Computed values

- Tl4YNp3S8 (space group R-3m): r²SCAN+rVV10 heat of formation -1.55 eV atom⁻¹
- K3Na2TiF9 (space group P-3m1): r²SCAN heat of formation -3.26 eV atom⁻¹
- Rb2TeOF4 (space group Cmcm, orthorhombic): r²SCAN heat of formation -2.45 eV atom⁻¹
- AcTi4S8 (space group R-3m, rhombohedral): r²SCAN heat of formation -1.76 eV atom⁻¹
- KBeP3O9 (space group P2_12_12_1, orthorhombic): r²SCAN heat of formation -2.49 eV atom⁻¹
- Ag2InSnSe4 (space group Pmn2_1, orthorhombic): r²SCAN+rVV10 heat of formation -0.34 eV atom⁻¹
- AgAs (space group P2_12_12_1, orthorhombic): r²SCAN heat of formation 0.09 eV atom⁻¹
- K2PuHfO6 (space group Fm-3m, cubic): r²SCAN+U heat of formation -2.86 eV atom⁻¹